DFT results

Compound & Method & Remark & Energy barrier for the surface reaction from the adsorbed initial state [eV] \\
\hline
the reaction cyclo[C(C(C)(CH))CHCHC(CH2)CHCH]* → cyclo[C(CC)CHCHC(CH2)CHCH]* + CH* on Ru(0001) & r²SCAN+rVV10//rev-vdW-DF2 & the same calculation in rev-vdW-DF2 missed its lab check & 0.94 \\
Mo(N(CH3)2)2* → Mo(N(CH3)2)* + N(CH3)2* on the Mo(111) surface & rev-vdW-DF2 & this method missed its lab check & 0.48 \\